Simulation summary

crystal; symmetry; case; functional; result
Zr4RhGa; I422; (100) surface, 13.3 Å film; r2SCAN; "mean distance to the closest neighbouring atom 2.722 Å; separation of the film's two opposite outermost atomic planes 11.52 Å; minimum nearest-neighbour distance 2.548 Å"
CoNi3Cu2; #164; (0001)-oriented surface, 6.1 Å thick film; PBEsol; "mean distance to the closest neighbouring atom 2.466 Å; separation of the film's two opposite outermost atomic planes 4.092 Å; minimum nearest-neighbour distance 2.465 Å"
LuSbI6; #5; freestanding sheet, thickness of 2 layers; HSE06+D3; "mean distance to the closest neighbouring atom 2.988 Å; vertical height h between the lowest and highest atoms 10.65 Å; mean spacing of neighbouring layers 7.173 Å"
Zn3In; #63; (001)-oriented surface, 8.4 Å thick film; PBEsol; "mean distance to the closest neighbouring atom 2.625 Å; separation of the film's two opposite outermost atomic planes 6.556 Å; minimum nearest-neighbour distance 2.522 Å"